HSE06 gives boron incorporated on the silicon sublattice in 3C-silicon carbide (3C polytype, charge 0, spin 1/2, about C3v symmetry, nucleus: C with 4 Si at 1.89 to 1.90 Å, 2.96 Å from the atom with the most spin, mean of 3 alike) a ¹³C hyperfine tensor eigenvalue with the smallest absolute value of 9.24 MHz, an A(¹³C) principal value (second largest in magnitude) of 9.45 MHz, a ¹³C hyperfine tensor eigenvalue with the largest absolute value of 23.8 MHz and a core spin-polarisation contribution to the ¹³C Fermi contact term of -5.04 MHz.